In2Ga2PAs3 (R3m, #160), +2% isotropic strain within the (10-10) plane by DFT-HSE06 → calculated band gap 0.29 eV
Sc2NiIn (P4/mmm) by DFT-r2SCAN → volume 18.9 Å³ per atom
La3Y3Li3Mg2Al (Imm2, #44) by DFT-PBEsol → bulk modulus B 37 GPa
Y2ZrNiCu2Al3 (Amm2, #38) by DFT-PBEsol → minimum optical phonon frequency ω_min at the Γ point (imaginary modes negative) 115.9 cm^-1, total EPC strength λ 0.569, electron mean free path (EMFP) at 300 K 2.991 nm
Pb2CdS3 (Immm), +1.5% biaxial strain in the (001) plane by DFT-r2SCAN → volume 25.0 Å³ per atom
AuAg (P-3m1, #164) by optPBE-vdW → formation energy per atom -0.02 eV per atom [experiment: Ag0.5Au0.5 (alloy, Fm-3m): formation enthalpy -0.95 kcal/mol, or -0.0412 eV/atom (solid solution)]
scandium niobate (ScNbO4) (I4_1/a, #88) by DFT-PBEsol → static k value 39.1
magnesium metasilicate (MgSiO3) (R32, #155) by DFT-r2SCAN → formation energy per atom -2.90 eV per atom [experiment: MgSiO3 (enstatite, Pbca): formation enthalpy -1549 kJ/mol (298 K)]
Ag2GeS2Te (Cmc2_1, #36) by SCAN → calculated band gap 0.69 eV
SbNO (Cc, #9) by PET-MAD-S 1.6 (machine-learned potential) (remark: without LO-TO splitting) → highest phonon wavenumber at q = 0 (without LO–TO splitting) 894 cm^-1
La2Ag3AuSi4 (C222), at 1.5 GPa by DFT-PBEsol → N(E) within ~0.2 eV of EF 0.247 states/eV per atom
PtAlF6 (C2/m, #12) by rVV10 → formation energy per atom -2.32 eV per atom
NbVW (P-3m1, #164) by SevenNet-0 (machine-learned potential) → minimum optical phonon frequency ω_min at the Γ point (imaginary modes negative) 75.78 cm^-1
RaAl2Br6 (R3, #146) by PET-MAD-S 1.6+D3(BJ) (machine-learned potential) → formation energy per atom -1.65 eV per atom
TiNb4 (R-3m, #166) by r2SCAN+SOC → volume 17.8 Å³ per atom
HfZr2Se5S (Cm, #8) by DFT (LDA) (remark: doubtful: it includes the strain energy of another functional's geometry) → enthalpy of mixing ΔH_mix from the P-31m end members HfZr2Se6 and HfZr2S6 0.526 meV per atom
SnTeS4 (C2/m) by r2SCAN+D3(BJ) → minimum optical phonon frequency ω_min at the Γ point (imaginary modes negative) 21.71 cm^-1
Au3Ga (Pm-3m, #221) by HSE03 → calculated band gap 0.00 eV
Tl3BiSe4 (I4/mmm, #139) by DFT-PBEsol → C33 66.02 GPa, C44 10.09 GPa, Poisson's ratio νH in the Hill approximation 0.359, polycrystalline longitudinal elastic wave velocity vl 2.806 km s⁻¹, polycrystalline transverse sound velocity 1.316 km s⁻¹, Debye temperature from elastic constants 146.7 K
Fr5CuO2Te (P4/mmm, #123), -1% isotropic strain within the (110) plane by PET-MAD-S 1.6 (machine-learned potential) → minimum optical phonon frequency ω_min at the Γ point (imaginary modes negative) 15.89 cm^-1
Sc4S (R-3m, #166) by DFT-HSE06 → formation energy per atom -0.77 eV per atom
CuSiAsS (R3m) by DFT-PBEsol → volume 18.7 Å³ per atom
BaAgAsO4 (Cmcm, #63) by DFT-PBEsol → static k value 10.6
CaHgSe2 (R-3m, #166) by DFT-r2SCAN → calculated band gap 0.97 eV